Calculations on R-3m Bi2Te3(0001) on Pnma YCuS2(001) with r2SCAN+rVV10 yield an interface separation energy of 0.25 J m-2, a minimum interfacial distance of 2.65 angstrom and an interface dipole barrier of -0.33 eV.
With r2SCAN+rVV10, we obtain for X<sub>1</sub>-La<sub>2</sub>SiO<sub>5</sub>(100) covered by tetragonal CaO<sub>2</sub>(001) an interface separation energy of 0.98 J m-2, a minimum interfacial distance of 2.32 angstrom and an interface dipole barrier of 0.77 eV.
Calculations on monoclinic As<sub>2</sub>Te<sub>3</sub>(201) covered by cubic BeSe(110) with r2SCAN+rVV10 yield an interface separation energy of 0.20 J m-2, a minimum interfacial distance of 2.82 angstrom and an interface dipole barrier of 0.24 eV.
With r2SCAN+rVV10, we obtain for Au(111) deposited on Ti-terminated Ti<sub>2</sub>SC(0001) a work of interfacial separation per unit area of 4.02 J m-2, a metal–substrate work of adhesion W<sub>a</sub> (not exceeding 2σ_metal) of 2.45 J m-2, a Young contact angle θ<sub>Y</sub> of 0 deg and a separation between the metal and substrate slabs of 2.35 angstrom.
Calculations on Na(110) deposited on Ru-terminated RuSi(111) with r2SCAN+rVV10 yield a work of interfacial separation per unit area of 1.48 J m-2, a metal–substrate work of adhesion W<sub>a</sub> (not exceeding 2σ_metal) of 0.53 J m-2, a Young contact angle θ<sub>Y</sub> of 0 deg and a separation between the metal and substrate slabs of 2.02 angstrom.
With r2SCAN+rVV10, we obtain for orthorhombic Ta<sub>3</sub>N<sub>5</sub>(001) covered by trigonal La<sub>2</sub>O<sub>3</sub>(0001) an interface separation energy of 2.15 J m-2, a minimum interfacial distance of 1.90 angstrom and an interface dipole barrier of -0.08 eV.
Calculations on P-4m2 Si3Ge(210) [diamond structure (310)] on I4/mcm Ba3TiS5(001) with r2SCAN+rVV10 yield an interface separation energy of 0.96 J m-2, a minimum interfacial distance of 2.06 angstrom and an interface dipole barrier of 1.31 eV.
Calculations on cubic GeTe(111) covered by trigonal V<sub>6</sub>C<sub>5</sub>(0001) with r2SCAN+rVV10 (remark: this method failed a lab check: work of separation) yield an interface separation energy of 1.32 J m-2.
Calculations on HfO<sub>2</sub>(010) (Pbca) covered by orthorhombic NdRhO<sub>3</sub>(100) with r2SCAN+rVV10 yield an interface separation energy of 2.64 J m-2, a minimum interfacial distance of 2.00 angstrom and an interface dipole barrier of -0.88 eV.
With r2SCAN+rVV10, we obtain for cubic HfO<sub>2</sub>(111) covered by hexagonal Zn(0001) (remark: this method failed a lab check: work of separation) an interface separation energy of 0.52 J m-2.
Calculations on hexagonal BeO(0001)A covered by hexagonal GaN(10-10) with r2SCAN+rVV10 yield an interface separation energy of 1.53 J m-2, a minimum interfacial distance of 1.71 angstrom and an interface dipole barrier of 1.20 eV.
With r2SCAN+rVV10, we obtain for Ru(0001) deposited on MoN-terminated MoN(11−20) a work of interfacial separation per unit area of 4.41 J m-2, a metal–substrate work of adhesion W<sub>a</sub> (not exceeding 2σ_metal) of 4.41 J m-2, a Young contact angle θ<sub>Y</sub> of 69 deg and a separation between the metal and substrate slabs of 1.89 angstrom.
Calculations on cubic CrN(100) covered by tetragonal InGaP<sub>2</sub>(100) [zincblende (110)] with r2SCAN+rVV10 yield an interface separation energy of 0.93 J m-2, a minimum interfacial distance of 2.34 angstrom and an interface dipole barrier of 0.70 eV.
Calculations on C2 BaTi2O5(10-1) on Amm2 BaTiO3(010) with r2SCAN+rVV10 yield an interface separation energy of 2.04 J m-2, a minimum interfacial distance of 1.87 angstrom and an interface dipole barrier of 0.24 eV.
With r2SCAN+rVV10, we obtain for Sr(111) deposited on YB<sub>2</sub>(10−11) a work of interfacial separation per unit area of 1.40 J m-2, a metal–substrate work of adhesion W<sub>a</sub> (not exceeding 2σ_metal) of 0.86 J m-2, a Young contact angle θ<sub>Y</sub> of 0 deg and a separation between the metal and substrate slabs of 2.65 angstrom.
Calculations on zircon-type ZrSiO<sub>4</sub>(110) covered by aragonite-type LaBO<sub>3</sub>(011) with r2SCAN+rVV10 yield an interface separation energy of 0.51 J m-2, a minimum interfacial distance of 2.39 angstrom and an interface dipole barrier of -2.02 eV.
Calculations on rutile CoF<sub>2</sub>(100) covered by cubic CdTe(110) with r2SCAN+rVV10 yield an interface separation energy of 0.53 J m-2, a minimum interfacial distance of 2.34 angstrom and an interface dipole barrier of -0.69 eV.
With r2SCAN+rVV10, we obtain for Mo(110) deposited on Y<sub>2</sub>SiO<sub>5</sub>(−111) (remark: this method failed a lab check: a work of adhesion's change between two substrates) a work of interfacial separation per unit area of 1.45 J m-2, a metal–substrate work of adhesion W<sub>a</sub> (not exceeding 2σ_metal) of 1.45 J m-2 and a Young contact angle θ<sub>Y</sub> of 125 deg.
Calculations on orthorhombic Sr<sub>3</sub>P<sub>4</sub>(010) covered by cubic SrTiO<sub>3</sub>(110) with r2SCAN+rVV10 yield an interface separation energy of 0.86 J m-2, a minimum interfacial distance of 2.33 angstrom and an interface dipole barrier of 0.80 eV.
Calculations on rhombohedral CdCN<sub>2</sub>(01-12) covered by pyrochlore Ca<sub>2</sub>Ta<sub>2</sub>O<sub>7</sub>(110) with r2SCAN+rVV10 yield an interface separation energy of 0.78 J m-2, a minimum interfacial distance of 2.19 angstrom and an interface dipole barrier of 0.23 eV.
With r2SCAN+rVV10, we obtain for hexagonal CuAlO<sub>2</sub>(10-10) covered by Ruddlesden-Popper Ca<sub>3</sub>Ti<sub>2</sub>O<sub>7</sub>(100) an interface separation energy of 0.56 J m-2, a minimum interfacial distance of 2.03 angstrom and an interface dipole barrier of -0.61 eV.
Calculations on orthorhombic SrZnO<sub>2</sub>(100) covered by tetragonal NaMgAs(001) with r2SCAN+rVV10 yield an interface separation energy of 0.91 J m-2, a minimum interfacial distance of 2.18 angstrom and an interface dipole barrier of -0.10 eV.
With r2SCAN+rVV10, we obtain for F-43m CuI(110) on F-43m SiC(110) an interface separation energy of 1.12 J m-2, a minimum interfacial distance of 1.94 angstrom and an interface dipole barrier of -0.80 eV.
Calculations on cubic GeTe(111) covered by orthorhombic ScGe(010) with r2SCAN+rVV10 (remark: this method failed a lab check: work of separation) yield an interface separation energy of 1.17 J m-2.